* TiTa4Mo (C2/m, monoclinic): r²SCAN formation enthalpy -0.04 eV atom⁻¹
* Ag4Au7Ga (P-1): r²SCAN formation enthalpy -0.02 eV atom⁻¹
* Er(ClO4)3·H2O (P-1, triclinic): r²SCAN formation enthalpy -0.67 eV atom⁻¹
* Ti3Sn2O10 (Cmm2, orthorhombic): r²SCAN formation enthalpy -2.71 eV atom⁻¹
* CuPdTeO6 (C2/c, monoclinic): r2SCAN+U formation enthalpy -0.85 eV atom⁻¹
* ordered Ba0.5Ca0.5MgSi (P-3m1, trigonal): r²SCAN formation enthalpy -0.42 eV atom⁻¹
* Ti6CoNi (I4/mmm): r²SCAN formation enthalpy -0.17 eV atom⁻¹
* Hf3Ni2Rh2As4 (Pm, monoclinic): r²SCAN formation enthalpy -0.84 eV atom⁻¹
* ordered AlSeBr0.5Cl0.5 (Cm, monoclinic): r2SCAN+rVV10 formation enthalpy -1.25 eV atom⁻¹
* TcOF4 (P63/m): r2SCAN+rVV10 formation enthalpy -2.15 eV atom⁻¹
* Pd2CuGe (Cmcm, orthorhombic): r²SCAN formation enthalpy -0.32 eV atom⁻¹
* AgSeS (P2/m): r²SCAN formation enthalpy -0.04 eV atom⁻¹
* Ca6O5F (C2/m, monoclinic): r²SCAN formation enthalpy -3.10 eV atom⁻¹
* GdRhIn (P-62m, hexagonal): r²SCAN formation enthalpy -0.79 eV atom⁻¹
* MoZnGa2 (I4/mmm): r²SCAN formation enthalpy -0.16 eV atom⁻¹
* BaLa3In4 (Pmma, orthorhombic): r²SCAN formation enthalpy -0.58 eV atom⁻¹
* MgHf2Co2 (P4/mbm): r²SCAN formation enthalpy -0.16 eV atom⁻¹
* Sr3LaMg8 (R3m, rhombohedral): r²SCAN formation enthalpy -0.11 eV atom⁻¹
* NaFe2I2Br6 (P-1): r2SCAN+U+rVV10 formation enthalpy -0.67 eV atom⁻¹
* Ca2Au3 (Cmcm): r²SCAN formation enthalpy -0.78 eV atom⁻¹
* Y2Zr4Al3N3 (C2/c, monoclinic): r²SCAN formation enthalpy -1.23 eV atom⁻¹
* V2CSb (P63/mmc, hexagonal): r²SCAN formation enthalpy -0.35 eV atom⁻¹
* Yb2GeS4 (P21/m, monoclinic): r²SCAN formation enthalpy -1.49 eV atom⁻¹
* Ba3AlN3 (P21/c, monoclinic): r²SCAN formation enthalpy -0.89 eV atom⁻¹